Computed values

aqueous [Hf(C$_{2}$O$_{4}$)(OH)(H$_{2}$O)$_{4}$]⁺ ion, pentagonal bipyramidal, singlet, ligand bound by 2 carboxyl O; ligand, in any protonation state: oxalate / B3LYP-D4/C-PCM with no outer waters / shortest Hf–O(carboxyl) bond length 2.147 angstrom / maximum Hf–O(carboxyl) bond distance 2.153 angstrom / Hf–OH bond length 1.920 angstrom / shortest Hf–O(water) distance 2.248 angstrom / longest Hf–O(H2O) bond 2.293 angstrom